amorphous InGaZnO4 (cooled at 270 K/ps), O atom (neighbours Zn at 2.01 Å (which has 4 O), Zn at 2.06 Å (4 O), In at 2.21 Å (5 O), In at 2.22 Å (5 O)), defect-free, quenched sample 8, 1 eV broadening, energy scale calibrated to ZnO's measured peak; LAK with a full core hole on r2SCAN geometries (remark: such values missed their lab check; a learned potential made the glass); X-ray absorption onset E_onset at the O K edge (0.25 Mb criterion): 531.73 eV; O K-edge absorption centroid position in the 528–548 eV window: 538.16 eV; O K-edge XANES peak energy (peak 1 of 3): 533.2 eV; energy of the 2nd of 3 maxima in the oxygen K-edge X-ray absorption spectrum: 536.8 eV; O K-edge absorption peak energy (3rd of 3 peaks): 542.4 eV
amorphous indium gallium zinc oxide with an atomic ratio of In:Ga:Zn = 1:4:1, O atom (neighbours Ga at 1.83 Å (which has 4 O), Ga at 1.86 Å (3 O), In at 2.21 Å (6 O); 2.3 Å from the defect) at an O vacancy (charge 0; the missing O was bonded to 3 Ga; nearest metals Ga at 1.6 Å, Ga at 1.7 Å, Ga at 2.4 Å, Ga at 2.8 Å and Ga at 3.2 Å), 1 eV broadening, energy scale calibrated to ZnO's measured peak; LAK with a full core hole on r2SCAN geometries (remark: such values missed their lab check; a learned potential made the glass); X-ray absorption onset E_onset at the O K edge (0.25 Mb criterion): 532.01 eV; O K-edge absorption centroid position in the 528–548 eV window: 538.49 eV; O K-edge XANES peak energy (peak 1 of 4): 534.8 eV; energy of the 2nd of 4 maxima in the oxygen K-edge X-ray absorption spectrum: 539.3 eV; O K-edge absorption peak energy (3rd of 4 peaks): 543.2 eV; O K-edge XAS peak position (4th of 4 peaks): 545.9 eV